DFT results

DFT-HSE06 run on LaIr [P63/mmc], (10-10) surface, 7.7 Å film finished: density of states within about 0.2 eV of the Fermi energy = 0.341 states/eV per atom
DFT-r2SCAN run on AgSbTe2 [Fd-3m], (110) surface, 6.0 Å film finished: specific surface energy = 0.2 J/m²
MACE-MPA-0 (machine-learned potential) run on orthorhombic Cr3Fe2Al6 [Immm] finished: ΔHf = 0.0 eV/atom
DFT-PBEsol run on tetragonal MgHf12Al3 [P4/mmm], neutral H interstitial, 32-atom supercell, referenced to the pure elements finished: defect formation enthalpy ΔHf = -0.7 eV
PBEsol+DMFT run on yuanjiangite (AuSn), Fe dopant on an Au site, 1 out of 16 finished: max. long-lived d moment (PM state) = 2.046 μB, largest equal-time local magnetic moment of any d shell = 2.363 μB
WC run on monoclinic Ca7CuPt2O12 [C2] finished: largest single-site spin moment (m_max) = 0.505 μB
DFT-r2SCAN run on orthorhombic lithium manganese phosphate [Cmcm], neutral P vacancy, calculated in a cell of 28 atoms (remark: not the ground state) finished: average nearest-neighbor outward relaxation at the defect site = 0.390 Å, greatest distance moved by any host atom = 1.548 Å
DFT (LDA) run on tetragonal Pt3Ag2 (001) [I4/mmm], film 10.1 angstroms in thickness (remark: doubtful: it includes the strain energy of another functional's geometry) finished: specific surface energy = 1.4 J/m²
AM05 run on Li2PdI6, 2D sheet finished: ionization potential = 6.1 eV
DFT-r2SCAN run on cubic Ti2Ni [Fd-3m], Sn dopant on a Ni site, 1 out of 8 finished: ΔE_sub = 0.4 eV
DFT-HSE06 run on rhombohedral RbNbCl6 [R-3m] finished: volume = 32 Å3/atom
DFT-r2SCAN run on hexagonal MnPtGe (11-20) [P-6m2], film 8.5 angstroms in thickness finished: density of states within about 0.2 eV of the Fermi energy = 0.447 states/eV per atom, spin polarization near EF = -30.71 %, largest single-site spin moment (m_max) = 4.106 μB
DFT-PBEsol run on tetragonal Zr4NiGa (100) [I422], film 6.7 angstroms in thickness finished: calculated band gap = 0.0 eV
DFT-r2SCAN run on tetragonal Rh4Co5 [I4/mmm] finished: density of states within about 0.4 eV of the Fermi energy = 0.906 states/eV per atom, spin polarization near EF = -46.28 %, largest single-site spin moment (m_max) = 2.150 μB
PET-OMat-S (machine-learned potential) run on orthorhombic YGa4 [Imma] finished: isotropic shear modulus μ (Hill approximation) = 26.00 GPa, Young's modulus (Voigt–Reuss–Hill average) = 68.92 GPa, νH = 0.325, longitudinal sound velocity vl (polycrystalline) = 3.987 km s⁻¹, transverse acoustic velocity vT in polycrystalline form = 2.028 km s⁻¹, Debye temperature from elastic constants = 252.2 K
DFT-r2SCAN run on orthorhombic MgCoCrS4 [Imma], neutral Co vacancy, calculated in a cell of 28 atoms finished: net spin magnetisation per cell = 9 μB, largest single-site spin moment (m_max) = 2.509 μB